α-cristobalite SiO2(101) with 4.9 NH2 per nm², etch step (*O)3Si(NH2) + HF(g) + NH3(g) → (*O)2SiF(NH2) + *OH + NH3(g) (HF breaking the Si-O back bond, with NH3 as the proton's relay), 1.63 nm² cell
functional: rev-vdW-DF2//r2SCAN+rVV10
remark: r2SCAN+rVV10 missed its lab check on barriers; the surface is metastable, as it has a lower form
activation energy from the adsorbed state: 1.03 eV
transition-state energy relative to the separated reactants: -0.21 eV
activation energy Ea of the reverse reaction from an intermediate: 0.11 eV

Si(111), with one F on each top Si atom, etch step (*Si)3SiF + MeOH(g) → (*Si)3Si(OCH3) + HF(g) (MeOH replacing F), 1.15 nm² cell
functional: HSE06-D3(BJ)//r2SCAN+rVV10 with a ωB97M-V cluster correction
remark: r2SCAN+rVV10 missed its lab check on barriers
activation energy from the adsorbed state: 0.89 eV
transition-state energy relative to the separated reactants: 0.57 eV
reverse activation energy relative to the adsorbed products: 0.63 eV
ΔE_overall (maximum of later-state minus earlier-state energy, incl. desorption): 0.89 eV